First-principles data

According to DFT (PBEsol), CuSnZr (P6$_3$mc, #186) has a lowest q = 0 optical phonon frequency ν$_{opt}$ (minus sign if imaginary) of 90.78 cm^-1.
At the GFN1-xTB (tight binding) level, boron nitride (Fmm2, #42) (sheared by +3.6% between the [001] and [010] axes) shows a lowest q = 0 optical phonon frequency ν$_{opt}$ (minus sign if imaginary) of 636.0 cm^-1.
According to r2SCAN meta-GGA, Al$_2$As$_3$In$_3$P$_2$ (R3m, #160) has a lowest q = 0 optical phonon frequency ν$_{opt}$ (minus sign if imaginary) of 36.14 cm^-1, a κ$_l$,avg (300 K) of 17.21 W m-1 K-1, a κ$_L$ (⊥ c, 300 K) of 20.29 W m-1 K-1 and an isotopically pure lattice thermal conductivity κ$_{pure}$ at room temperature, averaged over x, y and z of 17.23 W m-1 K-1.
According to r2SCAN meta-GGA, CdHg$_2$MgSe$_4$ (I$\bar{4}$2m, #121) has a lowest q = 0 optical phonon frequency ν$_{opt}$ (minus sign if imaginary) of 21.78 cm^-1.
At the vdW-DF-cx level, NaKSe (P4/nmm) shows a lowest q = 0 optical phonon frequency ν$_{opt}$ (minus sign if imaginary) of -33.06 cm^-1.
At the DFT (PBEsol) level, Ba$_2$O$_5$RbTa (Immm, #71) (keeping the RbSr$_2$TaO$_5$ lattice) shows a lowest q = 0 optical phonon frequency ν$_{opt}$ (minus sign if imaginary) of 75.32 cm^-1, an average ε$_∞$ of 4.363 and an isotropically averaged refractive index n(λ → ∞) of 2.089.
According to r2SCAN meta-GGA, Ba$_3$S$_2$Se$_4$Sr$_3$ (C2, #5) has a lowest q = 0 optical phonon frequency ν$_{opt}$ (minus sign if imaginary) of 74.23 cm^-1, an average ε$_∞$ of 4.621 and an isotropically averaged refractive index n(λ → ∞) of 2.150.
According to r2SCAN+D3(BJ), SSc$_4$Se$_3$Te$_2$ (R3m, #160) has a lowest q = 0 optical phonon frequency ν$_{opt}$ (minus sign if imaginary) of 18.14 cm^-1.